{"formula": "Ca3Bi3As2PS3", "sg": "Cm", "xc": "HSE06", "average distance from the Bi site to its 6 nearest neighbors [Å]": 2.963}